Simulation summary

With r²SCAN, we obtain for chlorine at an interstitial site in GaAl$_{7}$N$_{8}$ (Cm, monoclinic) (atomically ordered alloy) a distance from the Cl atom to its nearest neighbour, N (charge +1) of 1.70 Å and a distance from the Cl atom to its nearest neighbour, Al (charge -1) of 2.17 Å. Calculations on the gas-phase reaction MoOF4 + SiF(OSiH3)3 → Mo(OSi(OSiH3)3)F5 (second reactant: a molecular model of a fluoride; surface modeled: silica) with r2SCAN-D4//ωB97X-D3(BJ) (remark: not checked against measurements) yield a reaction enthalpy at 298 K of 12.7 kJ/mol. Calculations on a free-standing (-101) film of 8 cation layers cut from monoclinic (P21/c) HfO2 (with 3 × (O replaced by NH) on each face per 35 Å² cell) with HSE06 on r2SCAN+rVV10 geometries (remark: not checked against measurements; sensitive to the arrangement of H; the k-mesh can miss a band edge) yield an ionisation energy (mean of both faces) of 5.29 eV, an electron affinity (mean of both faces) of 0.78 eV and a computed band gap (counting any surface states) of 4.51 eV. With PBE0-D3(BJ)//ωB97X-D3(BJ), we obtain for gas-phase dissociative attachment (e + RhH(CO)$_{2}$ → CO + RhH(CO)⁻) (remark: not checked against measurements) a thermochemical threshold energy at 0 K of 0.51 eV. With HSE06 on r2SCAN geometries, we obtain for Ge:Ga (Fd-3m, [Ga] = 8.1×10²⁰ cm⁻³, 1.85% of Ge sites) (periodic neutral impurities, r2SCAN lattice of the undoped host, spin-orbit coupling neglected, conduction band minimum taken at the L point) (remark: not checked against measurements) a band velocity relative to the undoped band's (corrected for the array's band folding, at the Fermi surface) of 1.01, a spectral weight kept by the unfolded band (at the Fermi surface) of 96 %, a share of the band on Ga (at the Fermi surface) of 3.5 % and a share of the band on the replaced atom before doping (at the Fermi surface) of 1.9 %. With transition-state theory on rev-vdW-DF2//r2SCAN+rVV10, we obtain for tricarbonyl(2,3-dimethylbutadiene)ruthenium adsorbed on bare TiN(100) (1.16 nm² cell, gas at 10 Pa) (remark: not checked against measurements) a log10 of the equilibrium fractional coverage by the intact molecule, ignoring reactions (250 °C) of -4.6. With r2SCAN-D4/SMD//B3LYP-D4, we obtain for the aqueous cleavage of the Si-O bond of SiF-O at a corner of the cage Si4O6, whose other corners bear H (a cluster model of SiO2) by acid hydrolysis with H3O⁺ (3 additional H2O treated explicitly, etchant at 1 mol dm⁻³, associative route as a second alternative to the lowest found) (remark: this method missed its lab check; probably too high, as the hydronium must stay beside the bond) a Gibbs energy barrier at 25 °C (largest rise from the reactants or any minimum reached first) of 59.9 kJ/mol. With transition-state theory on rev-vdW-DF2//r2SCAN+rVV10, we obtain for the reaction [C2H3O2]* + Ta(NMe2)5 → NMe2* + [C2H3O2]Ta(NMe2)4 (Ta(NMe2)5 = pentakis(dimethylamido)tantalum) at a full inhibitor layer of acetic acid (bound by AcOH + OH* → C2H3O2* + H2O; 3.4 per nm²), less one molecule per cell, on OH-terminated amorphous SiO$_{2}$ (4.1 OH nm⁻²) (1.45 nm² supercell, gas pressure 10 Pa) (remark: not checked against measurements; an unconfirmed saddle; one patch of a glass that a learned potential made; the slab has a lower form; with estimated vibrations) a log10 of the rate constant of the reaction from the adsorbed state in s⁻¹ (250 °C) of -1.2. With DFT-LDA, we obtain for polar orthorhombic (Pca21) HfO2 with Pb on 3.12% of the cation sites and compensating vacancies on 1.56% of the O sites (stress-free, one quasi-random Hf31PbO63 cell, uniform polarization reversal through the tetragonal structure) (remark: the same calculation in r2SCAN+rVV10 missed its lab check; the tetragonal structure is no minimum here, so the path may pass by others; real films switch at far lower fields) an intrinsic coercive field from the path's steepest slope (forward) of 15.8 MV/cm and an intrinsic coercive field from the path's steepest slope (backward) of 11.0 MV/cm. With rev-vdW-DF2, we obtain for NH$_{2}$ on N(CH$_{3}$)$_{2}$-precovered Mo(110) (2.7 N(CH$_{3}$)$_{2}$/nm²) (surface cell area 1.12 nm²) a shortest bond from adsorbate N to surface Mo of 2.18 Å and a N-H bond length within the adsorbate of 1.02 Å. Calculations on monoclinic HfO$_{2}$, space group P21/c, with C substituted on 3.12% of the cation sublattice (no applied stress, one SQS realization with cell contents Hf$_{31}$CO$_{64}$) with r²SCAN (remark: not checked against measurements) yield a computed band gap (counting any defect levels) of 4.52 eV. Calculations on Nb$_{2}$P (Pmma, orthorhombic) with optB88-vdW//rev-vdW-DF2 (remark: not checked against measurements) yield an energy of formation (from solid Nb and black phosphorus) of -0.81 eV per atom.